Simulation summary

Ge1 Si1 (P63/mmc) by DFT-r2SCAN (remark: doubtful: it includes the strain energy of another functional's geometry) → energy relative to the Pm structure 450.7 meV/atom
Cd4 Se1 Te3 (R3m) by bond-order (force field) → energy relative to the Pm structure 2.70 meV/atom
Ga1 In3 N4 (P63mc) by MACE-MPA-0+D3(BJ) (machine-learned potential) → energy relative to the Pm structure -16.61 meV/atom
Mg1 O2 Zn1 (R-3m) by PBE+D3(BJ) → energy relative to the Pm structure -13.67 meV/atom